1. cubic SrTiO3 (Pm-3m) with Ta at 3.7% of the Ti positions and a dopant density of 6.2 × 10²⁰ /cm³, periodic array of neutral dopants, at the undoped r2SCAN lattice, site symmetry m-3m: r²SCAN (remark: not checked against measurements; forms that distort the whole host were lower) average first-shell distance around tantalum 1.964 Å, Ta off-center displacement 0.00 Å, mean NN distance dNN of the replaced atom (undoped host) 1.953 Å